Calculated properties

[SOGGA11] Hg₃ZnTe₄ (Amm2), under 4 GPa: lowest optical phonon at the zone centre (negative if imaginary) = 14.02 cm⁻¹
[DFT-r2SCAN] HfCuZn6 (P4/mmm): lowest optical phonon at the zone centre (negative if imaginary) = 50.46 cm⁻¹
[PET-OMAD-S (machine-learned potential)] InBiO₄ (P2/c), biaxially strained by -1.5% in the (001) plane: lowest optical phonon at the zone centre (negative if imaginary) = 97.95 cm⁻¹
[DFT-HSE06] Na₃ZnF₆ (C2/m) (remark: doubtful: this method may have relaxed the cell to another structure than the given one): lowest optical phonon at the zone centre (negative if imaginary) = 51.38 cm⁻¹
[HISS] V₂CuSi (P4/mmm): lowest optical phonon at the zone centre (negative if imaginary) = 193.5 cm⁻¹
[DFT-PBEsol] SrZnS₂O₈ (P-3m1): lowest optical phonon at the zone centre (negative if imaginary) = -86.09 cm⁻¹
[DFT-HSE06] Hf₃TaO (Pm-3m): lowest optical phonon at the zone centre (negative if imaginary) = 119.1 cm⁻¹
[PET-MAD-S 1.6 (machine-learned potential)] CdHg2ZnTeS3 (Amm2): lowest optical phonon at the zone centre (negative if imaginary) = 18.55 cm⁻¹
[r2SCAN+D3(BJ)] InSb3STe5 (Pm): lowest optical phonon at the zone centre (negative if imaginary) = 33.42 cm⁻¹
[DFT-PBEsol] HfZr₃Zn₂ (P4mm): lowest optical phonon at the zone centre (negative if imaginary) = 75.14 cm⁻¹
[optPBE-vdW] Zn₂SiGeSe₆ (R3), [0001] axis strained uniaxially by +1.5%: lowest optical phonon at the zone centre (negative if imaginary) = 59.27 cm⁻¹
[DFT-PBEsol] LiHfPdIn (F-43m): lowest optical phonon at the zone centre (negative if imaginary) = 143.3 cm⁻¹, mean electronic relative permittivity = 20.37, long-wavelength refractive index (mean over directions) = 4.513, birefringence (extraordinary less ordinary index) = 0.000
[DFT-HSE06] LuMo₅ (P4/mmm), [100] axis strained uniaxially by -1%: lowest optical phonon at the zone centre (negative if imaginary) = 63.03 cm⁻¹
[r2SCAN+D3(BJ)] 1T-TiTe2 (P-3m1), +1.5% uniaxial strain along [1-100]: lowest optical phonon at the zone centre (negative if imaginary) = 103.6 cm⁻¹
[DFT-PBEsol] SrCuGa (P6₃/mmc): lowest optical phonon at the zone centre (negative if imaginary) = 73.64 cm⁻¹, resistivity from phonons at 300 K (in the basal plane) = 18.21 μΩ cm, resistivity from phonons at 300 K (along c) = 31.48 μΩ cm, electron-phonon coupling constant λ = 0.537, electrons' mean free path at 300 K = 5.246 nm
[DFT-r2SCAN] 27R-SiC (R3m), +0.8% biaxial strain in the (0001) plane: lowest optical phonon at the zone centre (negative if imaginary) = 103.3 cm⁻¹, mean electronic relative permittivity = 6.651, long-wavelength refractive index (mean over directions) = 2.579, birefringence (extraordinary less ordinary index) = 0.033; vs experimental value: unstrained SiC (P63mc): refractive index 2.68 (single crystal, single value for birefringent crystal); unstrained SiC (hexagonal (synthetic moissanite), P63mc): size of the birefringence 0.043 (single crystal, at 589 nm); unstrained SiC (phase not stated): electronic permittivity 6.7 (table mostly at 300 K)